Simulation summary

Within r2SCAN, a (110)-oriented slab of AlSb (about 9 Å thick) is found to have a valence band maximum below the vacuum level of 5.08 eV.

Within r²SCAN+D4, an isolated sheet of H5As3O10 [P-1] (2 layers) is found to have a valence band maximum below the vacuum level of 7.83 eV.

Within WC, an isolated sheet of Bi2Sb2Se3Te3 (remark: doubtful) is found to have a valence band maximum below the vacuum level of 5.62 eV.

Within LAK, the InScN2 (110) surface [P4/mmm] (11.4 Å film) is found to have a valence band maximum below the vacuum level of 3.89 eV.

Within HSE06@PBE, the wurtzite BP (11-20) surface [P6_3mc] (11.2 Å film) is found to have a valence band maximum below the vacuum level of 5.77 eV.

Within PBE, an isolated sheet of ReNa2Br6 is found to have a valence band maximum below the vacuum level of 6.25 eV.

the Zn2SeTe (11-20) surface [R3m] (6.2 Å film) was studied in HSE06@PBE, where its valence band maximum below the vacuum level equals 5.94 eV.

Within PBE0@PBE, the (100) surface of HfMoO5 [Pmn21] (7.7 Å film) is found to have a valence band maximum below the vacuum level of 8.60 eV.